Computed values

## Br in place of one Cu atom 1.8 Å below the Cu(100) surface
BEEF-vdW on rescaled rev-vdW-DF2 geometries results
remark: the same calculation in rev-vdW-DF2 missed its lab check on pure metals; metastable, as the impurity lies over 1 eV lower away from the site
E_sub (Br from HBr(g) − ½H2(g), Cu to Cu(s)): 2.28 eV
ΔE_seg (this site minus the equivalent site at 5.4 Å depth): 0.12 eV

## the aqueous cleavage of the B-O bond of B(OH)2-OB(OH)2 (a cluster model of B2O3) by water (helped by H3PO4), 3 further explicit waters, etchant at 1 mol/L, associative path
B3LYP-D4/C-PCM results
remark: this method missed its lab check
ΔG(lower → upper point) at T = 25 °C using the barrier-determining pair from ωB97M-V: 37.2 kJ/mol

## trigonal tellurium, Cu_{i}, using elemental reference phases for the atomic chemical potentials
rev-vdW-DF2 with HSE06 band edges results
remark: an unsure finite-size correction; a lower state may be missing; not checked against measurements
formation energy with the Fermi level at midgap: 0.63 eV
most stable charge state with the Fermi level at midgap: 1 e

## InAs (F-43m) with 6.25% of the As atoms replaced by Ge (1.1×10²¹ cm⁻³), periodically arranged neutral impurities, cell dimensions from r2SCAN+rVV10 for the undoped crystal, no spin-orbit interaction
LAK on r2SCAN geometries results
remark: not checked against measurements
computed E_g (undoped host): 0.594 eV

## amorphous InGaZnO4 (cooled at 3 K/ps), O atom (bonded to 1 In, 1 Ga and 2 Zn; 2.50 Å from the defect) at an O vacancy holding one H (charge +1; as H on metal; the missing O was bonded to 2 Ga and 1 Zn; nearest metals Ga at 1.7 Å, Zn at 1.8 Å, Ga at 2.1 Å, Zn at 3.6 Å and In at 3.6 Å)
HSE06 on r2SCAN geometries results
remark: such values missed their lab check; a learned potential made the glass; includes a lasting rearrangement of the glass
NQCC C_Q for ¹⁷O: -3.70 MHz

## reaction CoF2(NH2)(g) + e⁻ → CoF(NH2)⁺(g) + F(g) + 2e⁻
PBE0-D3(BJ)//ωB97X-D3(BJ) results
remark: not checked against measurements; a ground state's spin is unsure
reaction threshold energy from thermochemistry at 0 K: 12.55 eV

## Ruddlesden-Popper phase Sr4Ti3O10, (001) film at +2% biaxial strain, space group Aea2
PBEsol results
remark: not checked against measurements
strain energy E_strain relative to the zero-stress cell: 120.2 meV per formula unit
mean in-plane stress (positive for tension): 4.0 GPa

## hydrogenated amorphous SiCN with 39 atomic percent hydrogen (simulated as Si36N22C28H54), reaction Si-H + HBr → Si-Br + H2 of one molecule with one Si-H bond, at one 1.5 Å bond picked for a low transition state, with the attacked Si bonded to 1 H, 1 N and 2 C, and the leaving H to 1 Si, with the molecule beside it, before it reacts
r2SCAN+rVV10 results
remark: the glass is a bond-switching model
net Bader charge of the silicon atom under attack: 2.83 e
q_Bader(leaving H): -0.64 e
net atomic charge of the molecule's Br from Bader analysis: -0.28 e
Bader charge of the transferred hydrogen: 0.21 e